compound  space group  method  remark  net moment [μB per atom]
B1 H5 Na2  No. 122  r2SCAN meta-GGA  -  0.00
Cd1 Cr1 F5 Tl1  No. 47  r2SCAN+U  -  0.00
BiCoO4  I41md  r2SCAN+U  -  0.00
LaAc3Fe4O12  C2/m  r2SCAN+U  -  0.00
Rb2PdF6  Fm-3m  HSE06 hybrid DFT  -  0.00
chromium disilicide  No. 70  DFT (PBE)  -  0.00
Cs2Au3TlAs2  R-3m  r2SCAN+rVV10  -  0.00
Au1 Cs2 F6 K1  No. 139  r2SCAN+rVV10  -  0.00
Fe1 O7 Re1 Si1  No. 146  r2SCAN+U  -  0.00
9R-barium manganite  -  r2SCAN+U  -  0.00
Cu2 K1 Se4 V1  No. 40  r2SCAN+rVV10  -  0.00
Ba1 F5 Lu1  No. 125  r2SCAN meta-GGA  -  0.00
Ag1 As1 Ba1  No. 187  HSE06 hybrid DFT  -  0.00
K1 O6 Ru1 W1  No. 129  r2SCAN meta-GGA  -  0.00
Tl2MgSiTe4  I-42m  HSEsol  -  0.00
Na2Si3O7·H2O  No. 14  r2SCAN+rVV10  -  0.00
Eu2 F3 H1  No. 129  r2SCAN meta-GGA  the magnetic order is undecided  2.33
Ag2 Cu1 Mn1 O4  No. 10  r2SCAN+U  -  0.25
Br3 Cs1 K2  No. 63  r2SCAN+rVV10  -  0.00
F6 In1 Ta1  No. 225  DFT (PBE)  -  0.00
Co2 Mn1  No. 139  r2SCAN meta-GGA  -  2.37
O4 Sb1 U3  No. 123  r2SCAN meta-GGA  -  0.88
Cs3Fe3Ru2O12  P1  r2SCAN+U  -  0.45
Li3 O6 Sb1 Zn2  No. 12  r2SCAN meta-GGA  -  0.00
H1 O1 S1 Y1  No. 11  r2SCAN+rVV10  -  0.00
GdBeSi  P63/mmc  r2SCAN meta-GGA  -  2.53
Al1 Os3 Y2  No. 194  r2SCAN meta-GGA  -  0.20
cubic Ca2Sn  Fm-3m  r2SCANh  -  0.00
spinel Cu2GeO4  I41/amd  r2SCAN+rVV10  -  0.00
ScMgSi  I4/mmm  r2SCAN meta-GGA  -  0.00
Bi4 Se3 Te3  No. 166  r2SCAN+rVV10  -  0.00
Nb1 O4 V1  No. 82  r2SCAN+rVV10  -  0.33